Computed values

HSE06-D3(BJ)//r2SCAN+rVV10 run on bulk solid CaF2 in Fm-3m, etch reaction CaF2(s) + H(Me2amd)(g) → CaF(Me2amd)(g) + HF(g) (Me2amd = N,N'-dimethylacetamidinate) (remark: only r2SCAN+rVV10 has a lab check's verdict) finished: net reaction energy per atom removed = 4.75 eV
ωB97M-V//r2SCAN+rVV10 run on HfF4(100) with one added HfF4 unit, reaction Hf* + 4 F* + 2 CO(g) → HfF4(CO)2(g) at the added Hf atom (originally bonded to 6 F), 1.52 nm² cell (remark: not checked against measurements) finished: net reaction energy per atom removed = 1.60 eV